Computed values

Crystal; Space group; Case; Functional; Remark; Result
K2TaSnO6; Fm-3m; -; OFR2; -; density of states within about 0.4 eV of the Fermi energy 0.505 states/eV per atom
PdYAs2 (1 0 1) surface; P4/nmm; 11.1 Å slab; r²SCAN; -; "nearest-neighbor distance averaged over all atoms 2.614 angstrom; slab thickness d between the centres of the outermost atoms 10.72 angstrom; minimum atomic pair distance r_min 2.392 angstrom"
Sc6ReO12; R-3; (11-20) surface, 9.2 Å film; GGA-PBEsol; -; ionization potential (IP) 2.59 eV
In3P2Sb; Cm; Ga_In defect (site 1 of 6), 1 out of 18; GGA-PBEsol; -; substitutional energy 0.00 eV
Ti3Mo2Cu; P4/mmm; neutral Mo vacancy, 24-atom cell, from the pure elements; GGA-PBEsol; -; defect formation enthalpy ΔH_f 1.95 eV
NiCoRu2 (11-20) surface; P-6m2; 6.5 Å slab; HSE; -; calculated energy gap 0.00 eV
ordered In0.75Ga0.25Se0.75S0.25; -; Sn_Ga defect in a sheet, 1 out of 4; PET-OMat-S (machine-learned potential); -; substitutional energy 0.76 eV
Zr2Ge (0 0 1) surface; P4/nmm; 7.7 Å slab; r²SCAN; -; work function 3.01 eV
TiMoSiGe; Pmm2; As substituting for Ge, 1 in 8; GGA-PBEsol; -; density of states within about 0.4 eV of the Fermi energy 0.613 states/eV per atom
PdLaSb2; P4/nmm; -; HSEsol; -; density of states within about 0.2 eV of the Fermi energy 0.506 states/eV per atom
ordered Hg0.5Zn0.5S0.75Te0.25; Pm; Sb_Te defect (next to 3 Hg and 1 Zn), 1 out of 4; DFT-LDA; doubtful; "total spin magnetic moment of the cell 0.156 Bohr magnetons; max. atomic spin moment m_s 0.056 Bohr magnetons"
CoMgAs (0 1 0) surface; Pnma; 3.9 Å slab; HISS; doubtful: it includes the strain energy of another functional's geometry; surface energy γ 1.15 J m⁻²
Zn4ScLa; F-43m; Zn_Sc⁰ defect, 24-atom cell, μ_i = μ_i(pure element); rev-vdW-DF2; doubtful: it includes the strain energy of another functional's geometry; defect formation enthalpy ΔH_f 0.45 eV
CrNbSi (10-10) surface; P-62m; 5.7 Å slab; GGA-PBEsol; -; "nearest-neighbor distance averaged over all atoms 2.462 angstrom; slab thickness d between the centres of the outermost atoms 4.247 angstrom; minimum atomic pair distance r_min 2.335 angstrom"
EuMoO4Cl; C2/m; neutral O vacancy (site 3 of 3), 28-atom cell; GGA-PBEsol; -; "total spin magnetic moment of the cell 26 Bohr magnetons; max. atomic spin moment m_s 6.339 Bohr magnetons"
Ru4TiSiGe2; Pmmm; -; GGA-PBEsol; -; bulk elastic modulus 250 GPa
CaLa2ZrO6; R-3; -; HISS+SOC; doubtful; effective mass of electrons 0.66 m₀
heazlewoodite-type trinickel diselenide (10-10) surface; -; 10.3 Å slab; HSE; -; work function 5.20 eV
MoWTaSi6 (1 1 0) surface; I4mm; 6.8 Å slab; GGA-PBEsol; -; density of states within about 0.2 eV of the Fermi energy 0.666 states/eV per atom
Zr3Hf2N4 (10-10) surface; P-3m1; 8.3 Å slab; HSE; doubtful: it includes the strain energy of another functional's geometry; surface energy γ 2.52 J m⁻²
Li2RhGa; F-43m; neutral Rh vacancy, 32-atom cell; SCAN+rVV10; doubtful: the cell isn't fully relaxed; density of states within about 0.4 eV of the Fermi energy 0.315 states/eV per atom
Al4Co2TaTi; P4mm; -; SCAN+rVV10; doubtful: it includes the strain energy of another functional's geometry; formation enthalpy -0.33 eV per atom
NiSe2V2O10; P-1; Ni_Se⁰ defect, 30-atom cell, μ_i = μ_i(pure element); HSE; doubtful: it includes the strain energy of another functional's geometry; defect formation enthalpy ΔH_f 2.32 eV
B3PAsSb; Cm; -; SCAN; doubtful: it includes the strain energy of another functional's geometry; formation enthalpy -0.01 eV per atom